| Compound | Symmetry | Case | Method | Remark | Ionization energy [eV] |
|---|---|---|---|---|---|
| barium manganese tetrafluoride | Cmc21, #36 | (010) facet, film thickness 15.1 Å | HSEsol | not the ground state | 5.71 |
| AlB2N3 | P63/mcm, #193 | sheet, 1L | HSE06 | - | 6.18 |
| Ga6PAs5 | Cm, #8 | (010) facet, film thickness 6.0 Å | PBEsol | - | 5.09 |
| zincblende boron monophosphide | F-43m, #216 | (110) facet, film thickness 9.6 Å | r2SCAN | - | 5.77 |
| Zr3TiS8 | - | sheet | HSE06 | - | 6.96 |
| GaIn5TeSe5 | Cm, #8 | sheet, 2-layer | LDA | doubtful | 5.56 |
| AuYO2 | P63/mmc, #194 | (10-10) facet, film thickness 9.2 Å | HSE06@PBE | - | 5.83 |
| BaV2O6 | P21/c | (010) surface, 7.9 Å film | PBEsol | - | 6.46 |